Simulation summary

crystal	symmetry	system	method	remark	result
Sc5SiS5	C2/m	-	MACE-MPA-0 (machine-learned potential)	-	bulk elastic modulus 72 GPa
trigonal EuMg<sub>2</sub>Sb<sub>2</sub>	P-3m1	As atom occupying a Sb lattice site, 8.33% As doping	HISS	-	mean density of states in a window of roughly ±0.4 eV centred on E<sub>F</sub> 0.001 states/eV per atom; total spin moment per cell 42 μB; highest spin magnetic moment among all atomic sites 7.002 μB
orthorhombic MgZn<sub>2</sub>Te<sub>3</sub>	Cmc2<sub>1</sub>	neutral Mg monovacancy, 24-atom simulation cell, with respect to the elemental phases	DFT-PBEsol	doubtful: it relaxed to a cell whose proportions differ from the given one's by over 8%	E<sub>f</sub> 3.30 eV
zircon-type HfSiO<sub>4</sub> (110)	-	4.6 Å thick	vdW-DF-C09	-	EA 3.83 eV